At the r²SCAN+rVV10 level, La2WO5(O2) (P2_12_12_1) shows a crystal density of 7.41 g cm⁻³, a signed distance to the hull of all other phases (positive above) of 78 meV per atom and a cohesive energy (E_coh) of 6.59 eV per atom. According to DFT-r2SCAN, NiNb2N4 (C2/m) has a crystal density of 5.84 g cm⁻³, a signed distance to the hull of all other phases (positive above) of 98 meV per atom, a cohesive energy (E_coh) of 5.96 eV per atom and a DOS(EF) of 0.16 per eV per atom. At the DFT-r2SCAN level, MgBeAl2O4F2 (Pnma) shows a crystal density of 3.52 g cm⁻³ and a cohesive energy (E_coh) of 5.93 eV per atom. According to r²SCAN+rVV10, Ag12CuAu3Te6S2 (R32) has a crystal density of 8.71 g cm⁻³, a signed distance to the hull of all other phases (positive above) of 19 meV per atom and a cohesive energy (E_coh) of 3.20 eV per atom. According to DFT-r2SCAN, TiMn2Rh (Fm-3m) has a crystal density of 7.56 g cm⁻³, a signed distance to the hull of all other phases (positive above) of 189 meV per atom, a cohesive energy (E_coh) of 4.41 eV per atom and a DOS(EF) of 1.32 per eV per atom. According to DFT-r2SCAN, Ti2SiO6 (P4_2/mcm) has a crystal density of 2.81 g cm⁻³, a signed distance to the hull of all other phases (positive above) of 187 meV per atom and a cohesive energy (E_coh) of 6.49 eV per atom. At the DFT-r2SCAN level, ZrTa2Zn (P4mm) shows a crystal density of 11.82 g cm⁻³, a signed distance to the hull of all other phases (positive above) of 25 meV per atom, a cohesive energy (E_coh) of 5.91 eV per atom and a DOS(EF) of 0.76 per eV per atom. According to r²SCAN+rVV10, Pb2Au4O8(O2) (P2/c) has a crystal density of 9.19 g cm⁻³, a signed distance to the hull of all other phases (positive above) of 148 meV per atom and a cohesive energy (E_coh) of 3.53 eV per atom.